First-principles data

* TiO in P-62m: PBEsol bulk elastic modulus 238 GPa
* As1 La2 N1 in R-3m, no. 166: r2SCAN+rVV10 bulk elastic modulus 94 GPa
* TiPt6In2 in P-3m1: r²SCAN bulk elastic modulus 182 GPa
* half-Heusler hafnium nickel stannide in F-43m, no. 216: r2SCAN+rVV10 bulk elastic modulus 142 GPa
* LiAg2SbS4 in I-4: r2SCAN+rVV10 bulk elastic modulus 46 GPa
* Ce1 Ge3 Ni1 in I4mm, no. 107: LDA bulk elastic modulus 113 GPa
* Bi23 Ge1 In23 Sn1 in Pm, no. 6: r2SCAN+rVV10 bulk elastic modulus 36 GPa
* K1 Nb13 O33 in Pmmm, no. 47: r²SCAN bulk elastic modulus 74 GPa
* O3 Pd1 Ti1 in R-3, no. 148: r2SCAN+U bulk elastic modulus 185 GPa
* As1 In1 La1 in P4/nmm, no. 129: r2SCAN+rVV10 bulk elastic modulus 62 GPa
* Co2 Sb2 Sc1 Ta1 in I-42d, no. 122: r²SCAN bulk elastic modulus 149 GPa
* As1 Zr3 in Cmcm, no. 63: r²SCAN bulk elastic modulus 119 GPa
* Ca1 Co3 O6 in Cmcm, no. 63: r²SCAN bulk elastic modulus 133 GPa
* N39 Nd4 Ti26 in C2/m, no. 12: r²SCAN bulk elastic modulus 172 GPa
* Hf1 S1 Se1 in P3m1, no. 156: r²SCAN bulk elastic modulus 26 GPa
* TlSe-type thallium indium sulfide: r²SCAN bulk elastic modulus 28 GPa